DFT results

crystal; symmetry; case; functional; result; experimental value
Ti2LiSb3; P-4m2; -; r²SCAN; "phonon-induced electrical resistivity parallel to the basal plane at 300 K 75.67 μΩ cm; e-ph resistivity at 300 K (I ∥ c) 167.7 μΩ cm; electron-phonon mass enhancement parameter λ 0.435; electronic mean free path at T = 300 K 3.430 nm"; -
fcc platinum; -; +3% uniaxial strain parallel to [001]; r²SCAN; "phonon-induced electrical resistivity parallel to the basal plane at 300 K 10.71 μΩ cm; e-ph resistivity at 300 K (I ∥ c) 10.42 μΩ cm; electron-phonon mass enhancement parameter λ 0.722; electronic mean free path at T = 300 K 4.861 nm"; unstrained Pt (Fm-3m): resistivity 9.8 μΩ cm (annealed), resistivity 10.6 μΩ cm (wire), electron–phonon coupling constant 0.6 (empirical, from tunnelling, Tc and specific heat)
ScZn2; P-62m; -; r²SCAN; "phonon-induced electrical resistivity parallel to the basal plane at 300 K 51.72 μΩ cm; e-ph resistivity at 300 K (I ∥ c) 18.30 μΩ cm; electron-phonon mass enhancement parameter λ 0.335; electronic mean free path at T = 300 K 6.229 nm"; -
hexagonal vanadium disilicide; -; -; r²SCAN; "phonon-induced electrical resistivity parallel to the basal plane at 300 K 68.88 μΩ cm; e-ph resistivity at 300 K (I ∥ c) 33.00 μΩ cm; electron-phonon mass enhancement parameter λ 0.404; electronic mean free path at T = 300 K 4.315 nm"; resistivity 59.6 μΩ cm (CrSi2 type, single crystal, in the basal plane, 298 K), resistivity 34.1 μΩ cm (CrSi2 type, single crystal, along c, 298 K)
ZrMoC; P31m; on the lattice of TiMoC; GGA-PBEsol; "phonon-induced electrical resistivity parallel to the basal plane at 300 K 74.36 μΩ cm; e-ph resistivity at 300 K (I ∥ c) 54.11 μΩ cm; electron-phonon mass enhancement parameter λ 0.364; electronic mean free path at T = 300 K 4.049 nm"; -
RuPtGa2; P4/mmm; -; r²SCAN; "phonon-induced electrical resistivity parallel to the basal plane at 300 K 13.98 μΩ cm; e-ph resistivity at 300 K (I ∥ c) 13.53 μΩ cm; electron-phonon mass enhancement parameter λ 0.366; electronic mean free path at T = 300 K 13.88 nm"; -
Ca2YMg3; P4/mmm; -; r²SCAN; "phonon-induced electrical resistivity parallel to the basal plane at 300 K 20.19 μΩ cm; e-ph resistivity at 300 K (I ∥ c) 22.41 μΩ cm; electron-phonon mass enhancement parameter λ 0.317; electronic mean free path at T = 300 K 7.239 nm"; -
ZrZnCu; P-6m2; -; GGA-PBEsol; "phonon-induced electrical resistivity parallel to the basal plane at 300 K 86.35 μΩ cm; electron-phonon mass enhancement parameter λ 0.701; electronic mean free path at T = 300 K 2.884 nm"; -